At the r2SCAN+rVV10 level, an Ir atom occupying an Al lattice site (IrAl) in Al4Sb3As (space group P-43m, No. 215) (an ordered alloy) (remark: this charge state isn't settled) shows a distance from the Ir atom to its nearest neighbour, As (charge 0) of 2.42 Å, a displacement of the Ir atom from the lattice site (charge 0) of 0.26 Å, a distance from the Ir atom to its nearest neighbour, As (charge -1) of 2.43 Å and a displacement of the Ir atom from the lattice site (charge -1) of 0.23 Å.